alpha-Al2O3 (R-3c), Ga on Al's site next to interstitial Cu, charge +3, spin 1, about C1 symmetry
functional: hybrid DFT (HSE06)
spin population summed over all Al atoms: -0.01 electrons
spin population summed over all Cu atoms: 1.00 electrons
spin population summed over all Ga atoms: 0.00 electrons
spin population summed over all O atoms: 1.01 electrons

GaAs, B(Ga)–V(Ga) pair, charge -1, spin 1, about Cs symmetry, nucleus: As with 4 Ga at 2.45 to 2.48 Å, 4.07 Å from the atom with the most spin, mean of 2 alike
functional: r²SCAN on HSE06 geometries
remark: the isotropic part lacks core polarization; in a test radical the isotropic part was over 25% off the all-electron value
Fermi contact hyperfine constant of ⁷⁵As: 9.82 MHz
axial component T of the As-75 hyperfine tensor (A∥ = a_iso + 2T): 8.28 MHz

adsorbate-free MgO(100), etch step CF3I(g) → CF3 (on 2 Mg and 1 O) + I (on 2 Mg), with the surface's Mg-O parted (CF3I breaking its C-I bond), 1.41 nm² cell
functional: r²SCAN+rVV10
remark: not checked against measurements; a lower path may exist
forward barrier from the adsorbed state: 2.12 eV
transition-state energy relative to the separated reactants: 1.67 eV
reverse activation energy: 3.34 eV
overall E_a (max. rise from any state to a later state): 2.12 eV

Si at the Σ11 (332)[11̄0] symmetric tilt grain boundary of fcc Al, most stable interstitial site, one solute atom per 1.12 nm²
functional: DFT (r2SCAN)
remark: this method missed its lab check
ΔE_seg (bulk Al substitutional reference, negative = exothermic segregation): -0.13 eV

low quartz (SiO₂), Al(Si)–S(O) pair, charge +3, atom: Al with 4 O at 1.65 to 1.89 Å, part of the defect
functional: r²SCAN ΔSCF
remark: such values missed their lab check, which had only other elements
Al 2p core-level binding energy shift relative to substitutional Al on the Si site in charge state -1: 6.47 eV
initial-state contribution to the Al 2p core-level shift relative to substitutional Al on the Si site in charge state -1: 6.62 eV
final-state relaxation contribution to the Al 2p BE shift (reference: Al on the Si sublattice at charge -1): -0.15 eV

amorphous HfO2 with 6.7 OH per nm², Cl atom (bonded to Hf of the surface) of reacted SiMe2Cl2 (split into C2H6ClSi (on O) and Cl (on Hf)), coverage 0.84 per nm²
functional: r²SCAN on r²SCAN+rVV10 geometries
remark: one small patch, and a learned potential made the glass; other products may be lower
Bader atomic charge q(Cl) in the electronic ground state: -0.73 e
Bader charge of Cl with the core hole (hole charge included): 0.04 e
number of electrons gained by the adsorbate on core-hole formation from Bader analysis, which overestimates the charge transfer: 0.19

alpha-quartz GeO2 (P3121), Y on Ge's site, charge 0, spin 1/2, about C1 symmetry, nucleus: O with 1 Ge at 1.70 Å and 1 Y at 2.08 Å, 2.87 Å from the atom with the most spin
functional: hybrid DFT (HSE06)
remark: a lower, rearranged state exists
¹⁷O isotropic hyperfine coupling constant: -10.2 MHz
electron–nuclear dipolar coupling constant T for ¹⁷O (A∥ = A_iso + 2T): -8.26 MHz
¹⁷O nuclear quadrupole coupling e²Qq/h: -5.80 MHz
asymmetry of the EFG tensor: 0.19
spin density integrated over the atom's Voronoi cell: 0.047 electrons
s contribution to the site's PAW-sphere spin magnetisation: 0.002 electrons

niobium in place of an tungsten atom in amorphous W₂C, mean over sites
functional: RPBE on r²SCAN geometries
remark: not checked against measurements; a learned potential made the glass
energy of substitution with Nb and W chemical potentials taken from the bulk elements: -0.88 eV

amorphous In-Ga oxide (In:Ga = 3:1), O atom (bonded to 4 In; 2.84 Å from the defect) at an O vacancy (charge +2; the missing O was bonded to 3 In and 1 Ga; nearest metals Ga at 2.0 Å, In at 2.3 Å, In at 2.7 Å, In at 2.8 Å and In at 3.1 Å)
functional: DFT (r2SCAN)
remark: not checked against measurements; a learned potential made the glass; without the cell's charged background, about 0.2 eV higher per unit of positive charge; with the core hole its sign may differ
initial-state contribution to the O 1s binding energy shift from the average over O atoms in the defect-free film: 0.60 eV
initial-state oxygen 1s core-electron binding energy minus that of the same atom without the defect: 0.44 eV

bare Pt(111), ordered monolayer of the alcohol C4H10O (R-OH → RO* + ½ H2, R = butyl), 5 molecules per nm², 1 per cell
functional: optB88-vdW on rev-vdW-DF2 geometries
remark: this kind of calculation missed its lab check; such changes were mostly too negative; noisy by about 0.05 eV
ΔΦ: -1.26 eV

amorphous In-Ga oxide (In:Ga = 2:1), O atom (bonded to 2 In and 2 Ga at 1.91 to 2.32 Å), defect-free, quenched sample 7
functional: LAK on r²SCAN geometries
remark: such values missed their lab check; a learned potential made the glass
¹⁷O quadrupole coupling constant (C_Q): 2.55 MHz

the reaction Al(CH3CH(CH2)CH3)(Me-amd)* → Al(CH3CH(CH2)CH3)* + Me-amd* on Al/Cu-terminated η2-CuAl(001) (axes b < c < a), Me-amd: N,N'-dimethylacetamidinate
functional: optB88-vdW//rev-vdW-DF2
remark: the same calculation in rev-vdW-DF2 missed its lab check; a much lower path may exist
energy barrier for the surface reaction from the adsorbed initial state: 1.12 eV

interfacial N dangling bond backed by two Si and one Ga, with H added, in Si₃N₄ on the polar faces of Al₀.₂₅Ga₀.₇₅N, 1.4 Å into the amorphous Si3N4 from interface 1, the metal face, (0001), of Al0.25Ga0.75N against Si3N4
functional: DFT (r2SCAN)
remark: one site in one model; one charge is only metastable; the glass itself may hold the carrier; a lower structure may be missing; the defect moves or rebonds away from this site; the carrier is trapped on other atoms nearby; the same calculation in HSE06 missed its lab check
Fermi level position above the Al₀.₂₅Ga₀.₇₅N VBM where the stable charge state changes between +1 and 0: 0.43 eV

Al(CH3)2Cl adsorbed on Al-terminated γ-TiAl(110) precovered with 4.4 N(CH3)2 per nm², 1.37 nm² cell
functional: optB88-vdW//rev-vdW-DF2
remark: the same calculation in rev-vdW-DF2 missed its lab check on clean surfaces; it binds differently on the clean surface
coverage-induced change in adsorption energy from the clean surface (positive if weaker): 0.63 eV

orthorhombic Hf0.5Zr0.5O2(100) on amorphous SiO2, O atom (bonded to 1 Si at 1.63 Å, 1 Hf at 2.09 Å and 1 Zr at 2.33 Å; 3.2 Å from the defect's centre; at the interface) at an O vacancy with added H (charge 0; spin moment 1 μB; 0.7 Å into the orthorhombic Hf0.5Zr0.5O2 from the interface) in a stack
functional: HSE06 ΔSCF
remark: atoms' shifts narrowly missed their lab check; one small model of the interface; the alloy is an ordered stand-in; the mean of any spin-split line
ΔBE O 1s vs. the mean reference line in pristine orthorhombic Hf₀.₅Zr₀.₅O₂: 0.31 eV

the transition state of the gas-phase oxidative addition IrH(PF3)3 + H2O → IrH2(OH)(PF3)3, singlet path
functional: ωB97X-D3(BJ)
modulus of the imaginary frequency ω‡: 1370 1/cm
Hirshfeld partial charge summed over the first reactant's atoms: 0.09 e

the aqueous cleavage of the Si-H bond of Si(GeH3)3-H (a cluster model of SiGe) by NH2O⁻, 3 further explicit waters, etchant at 1 mol/L, associative path
functional: ωB97M-V/C-PCM//B3LYP-D4
remark: this method missed its lab check; the vibrations don't confirm a saddle
Gibbs energy of activation Δ‡G for TS1 measured from the isolated reactants (formation of the Si-O bond, 25 °C): 29.6 kJ mol⁻¹

H at an interstitial site in amorphous In-Sn oxide (In:Sn = 9:1 at. ratio), mean over sites
functional: DD-PBE0
remark: a learned potential made the glass; not checked against measurements; in r2SCAN it would probably ionise first at some sites; a larger cell would probably lower r2SCAN's barrier at some sites
lowest elementary-step migration energy of metal-bound H to another metal, charge -1: 0.75 eV

amorphous Ga-Zn oxide (Ga:Zn = 1:1), Zn atom (bonded to 5 O; 2.49 Å from the defect) at interstitial H (charge -1; as a hydroxyl; nearest metals Ga at 2.4 Å, Zn at 2.5 Å, Zn at 2.5 Å, Ga at 2.8 Å and Ga at 3.0 Å)
functional: LAK on r²SCAN geometries
remark: such values missed their lab check; a learned potential made the glass; metals trap two of the electrons; the sign means little, as η is near 1
⁶⁷Zn quadrupole coupling constant (C_Q): 14.0 MHz

PtAl₂ (Fm3̄m, no. 225), point defect Pᵢ, P takes a site of Pt and pushes that atom out, under 1 bar of P2, if no compound forms
functional: DFT (r2SCAN)
remark: not checked against measurements; the lowest interstitial has a host atom off its site, which may take a high barrier to reach; in the undisturbed crystal it would dissolve less, bind to vacancies much more strongly and perhaps move faster; beyond the dilute limit, so only a formal value
log10 of the phosphorus solubility (atoms per host atom) at 100 °C: 7.9
log10 of the phosphorus solubility (atoms per host atom) at 400 °C: 2.6
log10 of the phosphorus solubility (atoms per host atom) at 800 °C: 0.2

amorphous ternary oxide containing gallium and zinc in a mole ratio of 5 to 1, O atom (neighbours Ga at 1.91 Å (which has 4 O), Ga at 1.93 Å (4 O), Ga at 2.00 Å (4 O); 2.1 Å from the defect) at an O vacancy (charge +2; the missing O was bonded to 3 Ga; nearest metals Ga at 1.9 Å, Ga at 2.8 Å, Ga at 2.9 Å, Ga at 3.1 Å and Ga at 3.6 Å)
functional: DFT (r2SCAN)
remark: not checked against measurements; a learned potential made the glass; includes a lasting rearrangement of the glass; without the cell's charged background, about 0.2 eV higher per unit of positive charge; with the core hole its sign may differ
initial-state contribution to the O 1s binding energy shift from the average over O atoms in the defect-free film: 1.11 eV
initial-state oxygen 1s core-electron binding energy minus that of the same atom without the defect: 2.08 eV

the gas-phase protolysis WBr5 + N2H4 → W(NH2NH)Br4 + HBr
functional: transition-state theory with Eckart tunneling on r²SCAN-D4//ωB97X-D3(BJ)
remark: the same calculation in ωB97M-V missed its lab check on rates; overstated, as the saddle lies below the reactants; strong spin-orbit coupling is left out
log10 k_HPL at 100 °C (k in cm³/molecule/s): -11.4
log10 k_HPL at 200 °C (k in cm³/molecule/s): -12.2
log10 k_HPL at 300 °C (k in cm³/molecule/s): -12.6
log10 k_HPL at 400 °C (k in cm³/molecule/s): -12.9

a-In–Ga–Zn–O with cation ratio In:Ga:Zn = 2:1:1, In atom (bonded to 4 O; 3.46 Å from the defect) at an O vacancy (charge 0; the missing O was bonded to 3 In and 1 Zn; nearest metals Zn at 1.5 Å, In at 2.1 Å, In at 2.1 Å, In at 2.6 Å and In at 3.5 Å)
functional: DFT (r2SCAN)
remark: not checked against measurements; a learned potential made the glass; it may ionize in a larger cell; with the core hole its sign may differ
initial-state contribution to the In 1s binding energy shift from the average over In atoms in the defect-free film: 0.48 eV
initial-state indium 1s core-electron binding energy minus that of the same atom without the defect: 0.02 eV

C migration (inward) at Al₃Ti(110) (Al termination), 1.4 C atoms/nm², from its most stable site on the surface to that up to 2.15 Å deep
functional: RPBE on rescaled rev-vdW-DF2 geometries
remark: not checked against measurements
ZPE-uncorrected overall barrier: 0.53 eV